Calculated properties

crystal & space group & case & method & remark & ionization potential [eV] \\
\hline
tetragonal SrFe2As2 (strontium iron arsenide) & I4/mmm & (101) facet, d_slab = 3.7 Å & DFT-PBEsol & doubtful & 4.54 \\
monoclinic LiAgSe(100) slab & P2_1 & d_slab = 8.2 Å & vdW-DF-cx & - & 5.15 \\